| Crystal | Case | Method | Remark | Result |
|---|---|---|---|---|
| intermediate of the gas-phase protolysis Mo(CH2CHCH2)Cp(CO)2 + HCl → MoCpCl(CO)2 + CH3CHCH2 | singlet state, with the old Mo-C and the new H-C as its only reacting bonds | ωB97X-D3(BJ) | - | entropy difference ΔS vs. free reactants (298 K, 1 bar) -130.0 J/(mol K); Mo–H bond length (additional bond between the reactants) 2.06 Å; Mayer bond order of the additional Mo–H bond between the two reactants 0.22; q_Hirshfeld (first reactant fragment) 0.56 e |
| intermediate of the gas-phase silylation Ir(acac)(CO)2 + SiH4 → Ir(SiH3)(CO)2 + Hacac | singlet, whose only reacting bonds are the old Ir-O and the new Ir-Si; Hacac: acetylacetone (enol), acac: acetylacetonate | ωB97X-D3(BJ) | - | entropy difference ΔS vs. free reactants (298 K, 1 bar) -125.9 J/(mol K); Ir–H bond length (additional bond between the reactants) 1.61 Å; Mayer bond order of the additional Ir–H bond between the two reactants 0.82; q_Hirshfeld (first reactant fragment) 0.14 e |
| intermediate in the gas-phase exchange of ligands between TiI₄ and BH₃ to give TiHI₃ and BH₂I | singlet state, old and new bonds both present | ωB97X-D3(BJ) | - | entropy difference ΔS vs. free reactants (298 K, 1 bar) -138.5 J/(mol K); Ti–B bond length (additional bond between the reactants) 2.23 Å; Mayer bond order of the additional Ti–B bond between the two reactants 0.51; Ti–H bond length (additional bond between the reactants) 1.95 Å; Mayer bond order of the additional Ti–H bond between the two reactants 0.26; q_Hirshfeld (first reactant fragment) 0.12 e |
| the reactant complex of the gas-phase ligand exchange Ir(CH2CHCH2)(CO)3 + Al(CH3)3 → Ir(CH3)(CO)3 + Al(CH2CHCH2)(CH3)2 | singlet | ωB97X-D3(BJ) | - | entropy difference ΔS vs. free reactants (298 K, 1 bar) -192.2 J/(mol K); q_Hirshfeld (first reactant fragment) 0.36 e |
| intermediate of the gas-phase reaction MoCl5 + Si(NH2)3 → MoCl4 + SiCl(NH2)3 | triplet, with both the old and the new bonds, off the path; second reactant: a molecular model of a K centre, which is a threefold Si with an unpaired electron; surface modeled: silicon nitride | ωB97X-D3(BJ) | - | entropy difference ΔS vs. free reactants (298 K, 1 bar) -169.0 J/(mol K); q_Hirshfeld (first reactant fragment) -0.33 e; net spin population on the first reactant fragment 1.99 |
| intermediate in the gas-phase exchange of ligands between Ti(CH₃)Cl₃ and BH₃ to give TiH(CH₃)Cl₂ and BH₂Cl | singlet state, old and new bonds both present | ωB97X-D3(BJ) | - | entropy difference ΔS vs. free reactants (298 K, 1 bar) -152.4 J/(mol K); Ti–B bond length (additional bond between the reactants) 2.25 Å; Mayer bond order of the additional Ti–B bond between the two reactants 0.43; Ti–H bond length (additional bond between the reactants) 2.01 Å; Mayer bond order of the additional Ti–H bond between the two reactants 0.24; q_Hirshfeld (first reactant fragment) 0.10 e |
| the reactant complex of the gas-phase abstraction Cu(iPr-amd) + OH → Cu(CH3CH(CH3)NC(CH3)NC(CH3)CH3) + H2O | doublet; iPr-amd: N,N'-diisopropylacetamidinate | ωB97X-D3(BJ) | - | entropy difference ΔS vs. free reactants (298 K, 1 bar) -137.6 J/(mol K); Cu–O bond length (additional bond between the reactants) 1.78 Å; Mayer bond order of the additional Cu–O bond between the two reactants 1.06; q_Hirshfeld (first reactant fragment) 0.38 e; net spin population on the first reactant fragment 0.84 |
| reactant complex (RC) for the abstraction MoOCl₃(g) + CH₃(g) → MoOCl₂(g) + CH₃Cl(g) | spin multiplicity 3 | ωB97X-D3(BJ) | - | entropy difference ΔS vs. free reactants (298 K, 1 bar) -144.3 J/(mol K); Mo–C bond length (additional bond between the reactants) 2.64 Å; Mayer bond order of the additional Mo–C bond between the two reactants 0.40; q_Hirshfeld (first reactant fragment) -0.15 e; net spin population on the first reactant fragment 1.24 |
| reactant complex of the gas-phase reaction Al(CH3)3 + Si(OH)3(Si(OH)3) → Al(Si(OH)3)(CH3)2 + Si(OH)3(CH3) | singlet; second reactant: a molecular model of an oxygen vacancy, which is an Si-Si bond; surface modeled: silica | ωB97X-D3(BJ) | - | entropy difference ΔS vs. free reactants (298 K, 1 bar) -181.1 J/(mol K); Al–O bond length (additional bond between the reactants) 1.99 Å; Mayer bond order of the additional Al–O bond between the two reactants 0.45; q_Hirshfeld (first reactant fragment) -0.23 e |
| an intermediate of the gas-phase ligand exchange Rh(CH2CHCHCH2)Cp + AlCl3 → Rh(CH2CHCHCH2)Cl + AlCpCl2 | singlet, with both the old and the new bonds | ωB97X-D3(BJ) | - | entropy difference ΔS vs. free reactants (298 K, 1 bar) -173.6 J/(mol K); q_Hirshfeld (first reactant fragment) 0.28 e |
| the reactant complex of the gas-phase reaction C6H5NH2 + SiCl(OSiH3)3 → HCl + Si(OSiH3)3(NHC6H5) | singlet; second reactant: a molecular model of a chloride; surface modeled: silica | ωB97X-D3(BJ) | - | entropy difference ΔS vs. free reactants (298 K, 1 bar) -198.5 J/(mol K); q_Hirshfeld (first reactant fragment) 0.10 e |
| product complex (PC) for the ligand exchange MoO₂F₂(g) + Al(CH₃)₂Cl(g) → MoO₂ClF(g) + Al(CH₃)₂F(g) | spin multiplicity 1 | ωB97X-D3(BJ) | - | entropy difference ΔS vs. free reactants (298 K, 1 bar) -179.9 J/(mol K); O–Al bond length (additional bond between the reactants) 1.96 Å; Mayer bond order of the additional O–Al bond between the two reactants 0.48; q_Hirshfeld (first reactant fragment) -0.02 e |
| the reactant complex of the gas-phase reaction HfCpCl3 + cyclo[NHSiH2NHSiH2] → Hf(NHSiH2NHSiH2(cyclo[CHCHCHCHCH]))Cl3 | singlet; second reactant: a molecular model of a silazane ring of two Si; surface modeled: silicon nitride | ωB97X-D3(BJ) | a structure keeps a stray imaginary mode | entropy difference ΔS vs. free reactants (298 K, 1 bar) -203.0 J/(mol K) |
| the product complex of the gas-phase ligand exchange InF3 + AlH(CH3)2 → InHF2 + Al(CH3)2F | singlet | ωB97X-D3(BJ) | - | entropy difference ΔS vs. free reactants (298 K, 1 bar) -173.7 J/(mol K); F–Al bond length (additional bond between the reactants) 1.83 Å; Mayer bond order of the additional F–Al bond between the two reactants 0.61; q_Hirshfeld (first reactant fragment) -0.06 e |
| product complex of the gas-phase ligand exchange Al(N(CH3)2)3 + BH3 → AlH(N(CH3)2)2 + BH2N(CH3)2 | spin multiplicity 1 | ωB97X-D3(BJ) | - | entropy difference ΔS vs. free reactants (298 K, 1 bar) -181.5 J/(mol K); N–B bond length (additional bond between the reactants) 1.61 Å; Mayer bond order of the additional N–B bond between the two reactants 0.72; q_Hirshfeld (first reactant fragment) 0.34 e |
| reactant complex of the gas-phase abstraction Rh(MeCp)(chd) + H → Rh(cyclo[C(CH2)CHCHCHCH])(chd) + H2 | doublet; chd: 1,3-cyclohexadiene | ωB97X-D3(BJ) | - | entropy difference ΔS vs. free reactants (298 K, 1 bar) -89.3 J/(mol K); Rh–H bond length (additional bond between the reactants) 1.56 Å; Mayer bond order of the additional Rh–H bond between the two reactants 0.87; q_Hirshfeld (first reactant fragment) 0.10 e; net spin population on the first reactant fragment 0.98 |
| product complex of the gas-phase ligand exchange Cu(acac)2 + Zn(C2H5)2 → Cu(C2H5)(acac) + Zn(C2H5)(acac) | doublet; acac: acetylacetonate | ωB97X-D3(BJ) | - | entropy difference ΔS vs. free reactants (298 K, 1 bar) -173.9 J/(mol K); O–Zn bond length (additional bond between the reactants) 2.06 Å; Mayer bond order of the additional O–Zn bond between the two reactants 0.26; q_Hirshfeld (first reactant fragment) 0.06 e; net spin population on the first reactant fragment 0.70 |
| reactant complex of the gas-phase reaction Mo(MeCp)(CO)(NO) + Si(OH)2(OSiH3)2 → MoH(OSi(OH)(OSiH3)2)(MeCp)(CO)(NO) | singlet; second reactant: a molecular model of a geminal silanol; surface modeled: silica | ωB97X-D3(BJ) | - | entropy difference ΔS vs. free reactants (298 K, 1 bar) -226.3 J/(mol K); Mo–Si bond length (additional bond between the reactants) 2.54 Å; Mayer bond order of the additional Mo–Si bond between the two reactants 0.76; Mo–H bond length (additional bond between the reactants) 1.70 Å; Mayer bond order of the additional Mo–H bond between the two reactants 0.55; C–Si bond length (additional bond between the reactants) 2.69 Å |
| complex formed between HfI₄ and Si(OSiH₃)₃ in the gas phase before they react to yield HfI₃ and SiI(OSiH₃)₃ | doublet; second reactant: a molecular model of an E′ centre, which is a threefold Si with an unpaired electron; surface modeled: silica | ωB97X-D3(BJ) | - | entropy difference ΔS vs. free reactants (298 K, 1 bar) -216.2 J/(mol K); Hf–Si bond length (additional bond between the reactants) 2.96 Å; Mayer bond order of the additional Hf–Si bond between the two reactants 0.40; q_Hirshfeld (first reactant fragment) 0.12 e; net spin population on the first reactant fragment 0.47 |
| reactant complex of the gas-phase reaction Al(CH3CH(CH3)O)(CH3)2 + cyclo[OSiH2OSiH2OSiH2OSiH2] → Al(OSiH2OSiH2OSiH2OSiH2CH3)(CH3CH(CH3)O)(CH3) | singlet; second reactant: a molecular model of a siloxane ring of four Si; surface modeled: silica | ωB97X-D3(BJ) | - | entropy difference ΔS vs. free reactants (298 K, 1 bar) -217.6 J/(mol K); O–Si bond length (additional bond between the reactants) 1.91 Å; Mayer bond order of the additional O–Si bond between the two reactants 0.56; q_Hirshfeld (first reactant fragment) 0.06 e |
| entrance-channel complex of the gas-phase MoO₂I₂ + HCHO → Mo(HCOO)(OH)I₂ addition | spin multiplicity 1 | ωB97X-D3(BJ) | - | entropy difference ΔS vs. free reactants (298 K, 1 bar) -146.0 J/(mol K); Mo–O bond length (additional bond between the reactants) 2.56 Å; Mayer bond order of the additional Mo–O bond between the two reactants 0.19; q_Hirshfeld (first reactant fragment) -0.13 e |
| intermediate in the gas-phase exchange of ligands between IrF₆ and SiH(CH₃)₃ to give IrHF₅ and SiF(CH₃)₃ | quartet, whose only reacting bonds are the old Ir-F and the new Si-F | ωB97X-D3(BJ) | - | entropy difference ΔS vs. free reactants (298 K, 1 bar) -85.4 J/(mol K); q_Hirshfeld (first reactant fragment) -0.35 e; net spin population on the first reactant fragment 2.00 |
| product complex (PC) for the ligand exchange MoO₂Br₂(g) + AlH(CH₃)₂(g) → MoH(O)₂Br(g) + Al(CH₃)₂Br(g) | spin multiplicity 1 | ωB97X-D3(BJ) | - | entropy difference ΔS vs. free reactants (298 K, 1 bar) -175.8 J/(mol K); O–Al bond length (additional bond between the reactants) 1.82 Å; Mayer bond order of the additional O–Al bond between the two reactants 0.69; q_Hirshfeld (first reactant fragment) -0.03 e |
| the product complex of the gas-phase ligand exchange Ga(CH3)3 + SiH2Cl2 → Ga(CH3)2Cl + SiH2ClCH3 | singlet | ωB97X-D3(BJ) | - | entropy difference ΔS vs. free reactants (298 K, 1 bar) -153.7 J/(mol K); Ga–Cl bond length (additional bond between the reactants) 2.68 Å; Mayer bond order of the additional Ga–Cl bond between the two reactants 0.22; q_Hirshfeld (first reactant fragment) 0.09 e |